DFT results

Q: What does r²SCAN+SOC give for Mg2Be3STe4 (space group R3m)?
A: The heat of formation is -0.7 eV/atom.